{"compound": "amorphous HfOF2", "system": "reaction Hf(hfac)4* → Hf vacancy + Hf(hfac)4(g) at a top Hf atom (originally bonded to 6 F), 1.39 nm² cell", "method": "rev-vdW-DF2//r2SCAN+rVV10", "remark": "not checked against measurements; a state may be metastable; crowded by its periodic images; one site of one small amorphous model", "E_des of the etch product [eV]": 1.21}
{"compound": "MoF5 + H → MoF4 + HF abstraction transition state in the gas phase", "system": "reaction path with spin multiplicity 3", "method": "ωB97X-D3(BJ)", "absolute value of the imaginary frequency [cm⁻¹]": 710, "d(Mo–H) of the additional bond between the reactants [Å]": 2.03, "Mayer bond order of the additional Mo–H bond between the two reactants": 0.42, "sum of Hirshfeld charges on the atoms of the first reactant [e]": -0.11, "summed atomic spin populations Σρ_spin of the reactant 1 fragment": 1.46}
{"compound": "wurtzite Al0.67Sc0.33N with Gd on 16.7% of the cation sites", "system": "stress-free, one quasi-random Al24Sc16Gd8N48 cell", "method": "r2SCAN+rVV10", "static relative permittivity εr normal to c at constant strain": 10.88, "static dielectric constant parallel to c at constant strain, ε∥^S": 15.40}
{"compound": "an extra Mo atom in amorphous Ta2O5", "system": "charge +1, mean over cells' lowest sites", "method": "DFT-r2SCAN", "remark": "this method missed its lab check; a learned potential made the glass", "d_min(Mo–X), X = any neighbouring atom [Å]": 2.07}
{"compound": "the gas-phase dissociation GeCl(NH2)2 → GeCl(NH2) + NH2", "method": "CCSD(T)//ωB97X-D3(BJ)", "remark": "not checked against measurements", "ΔE_diss(0 K) [eV]": 1.43}
{"compound": "OH-terminated amorphous SiO2 (4.1 OH nm⁻²)", "system": "C atom (in C7H9O2Si; bonded to 3 H and O) of the adsorbed product of the step O-SiPh(OMe)2* + H2O → O-SiPh(OH)(OMe)* + MeOH (earlier: SiPh(OMe)3 binds at O-H and loses OMe as MeOH), surface concentration Γ = 0.69 nm⁻²", "method": "PBEsol ΔSCF on r2SCAN+rVV10 geometries", "remark": "not checked against measurements; one small patch, and a learned potential made the glass; the surface is metastable, as it has a lower form; the product may have lower forms", "core-level C 1s binding-energy shift (relative to C bonded to 3 H and O in gaseous SiPh(OMe)3) [eV]": 0.22}
{"compound": "low-density amorphous InGaZnO4 (5.24 g/cm³)", "system": "O atom (bonded to 2 In and 1 Ga; 3.09 Å from the defect) at an O vacancy (charge 0; the missing O was bonded to 2 In and 1 Ga; nearest metals In at 2.4 Å, In at 2.5 Å, Ga at 3.1 Å, Ga at 3.4 Å and In at 3.5 Å)", "method": "DFT-r2SCAN", "remark": "such values missed their lab check; a learned potential made the glass", "electric quadrupole coupling constant C_Q of the O-17 nucleus [MHz]": 5.09, "asymmetry ηQ of the quadrupole coupling tensor": 0.72}
{"compound": "perovskite cell of 4 SrTiO3 units with 1 of its titanium atoms replaced by hafnium", "system": "(001)-oriented film under -3% biaxial strain, space group P4, pseudocubic setting with a ≤ b", "method": "DFT (LDA)", "remark": "not checked against measurements; for one orientation of the dopants; omits the quantum motion that keeps real SrTiO3 non-polar; includes local shifts around the defects", "mean Ti polar displacement ⟨ua⟩ [Å]": 0.000, "mean polar displacement Δ_Ti along b [Å]": 0.000, "polar displacement parallel to c averaged over titanium sites [Å]": 0.106}